Calculated properties

Task: estimate the rev-vdW-DF2 result for the band of the antisymmetric Si-Cl stretch of Cl bonded to Si (one mode per cell) at the reacting site after the step SiH2Cl2(g) → SiHCl2* + H* (at two neighbouring top atoms (bare Si and bare Si)) on otherwise H-covered Si(111) (1.2 nm² cell) (remark: the product may have lower forms).
Answer: vibrational frequency in the harmonic approximation 532 1/cm

Q: What does RPBE at r²SCAN's lattice give for the vacancy-hydrogen pair (v<sub>Si</sub>–H<sub>i</sub>) in alpha-quartz SiO<sub>2</sub> (space group P3<sub>2</sub>21) (charge -3, C1 symmetry, local vibrational mode: the 3rd highest of 3, a bend or wag of H across its bond to O, in a phonon gap) (remark: its lab check passed, but had no case like this; may depend on the cell's size and k-points)?
A: The vibrational frequency in the harmonic approximation is 1004 1/cm.